reduced-density amorphous InGaZnO4 (ρ = 5.53 g cm⁻³), In atom (neighbours O at 2.04, 2.15, 2.17, 2.21 and 2.26 Å; nearest metal In at 3.07 Å; 4.82 Å from the defect) at an O vacancy (charge +1; the missing O was bonded to 1 In and 2 Ga; nearest metals Ga at 1.7 Å, In at 1.8 Å, Ga at 2.5 Å, Zn at 3.4 Å and In at 3.4 Å) / r²SCAN (remark: a learned potential made the glass; this form is never the stable one in HSE06) / net s spin on the atom (in its PAW sphere) 0.005 electrons / net p spin on the atom (in its PAW sphere) 0.003 electrons / net d spin on the atom (in its PAW sphere) 0.001 electrons